{"compound": "adsorbate-free Ir(111)", "system": "surface Ir atom (bonded to 9 Ir, and to Cl of the adsorbate; level with the adsorbate-free surface's top heavy atom; one of 6 alike) beside the adsorbed product of the step TiCl3* → TiCl2* + Cl* (earlier: TiCl4 dissociates at its bond to Cl), at a coverage of 0.98/nm²", "method": "RPBE ΔSCF on r2SCAN+rVV10 geometries", "remark": "its lab check passed, but had no case like this; the product may have lower forms", "Ir 4f7/2 core-level binding energy relative to EF (calibrated against one experimental peak) [eV]": 60.47, "ΔBE(Ir 4f7/2) vs. the substrate peak [eV]": -0.34}